Calculations on CH₃OH(ads) → CH₃(ads) + OH(ads) on Cl-covered Ir(111), initial Cl coverage 7.8 atoms nm⁻² (simulation cell of 1.03 nm² in the surface plane) with RPBE//rev-vdW-DF2 (remark: the layer rearranges into a higher form than its reference, and a lower one may exist; the search may have missed a lower arrangement of the layer; a lower path, on which other bonds change too, may exist; the reactant is unbound in this method, so this means little) yield an activation barrier from the adsorbed reactant of 2.84 eV. Calculations on the reaction NiCp(NO)* → Ni(Cp)* + NO* on Ni/Si-terminated NiSi(111) precovered with 2.6 H per nm² (1.16 nm² cell) with r²SCAN+rVV10//rev-vdW-DF2 (remark: the same calculation in rev-vdW-DF2 missed its lab check on clean surfaces' barriers; the layer rearranges into a higher form than its reference, and a lower one may exist) yield an activation barrier from the adsorbed reactant of 0.42 eV, an energy of the transition state relative to the gas-phase reactant of -2.42 eV and an energy of the transition state less that on the clean surface, both relative to the gas of 0.48 eV.